Simulation summary

With rev-vdW-DF2, we obtain for the band of the O-H stretch of weakly hydrogen-bonded OH bonded to Si (one mode per cell) at the reacting site after the step O-MoCl4* + H2S → O-MoCl3(SH)* + HCl (earlier: MoCl5 binds at O-H and loses Cl as HCl) on (101)-oriented alpha-cristobalite SiO2 with 4.9 Q3 Si-OH surface sites per nm² (lateral cell size 1.6 nm²) (remark: the product may have lower forms) a mean bond distance of the stretching bonds of 0.981 Å.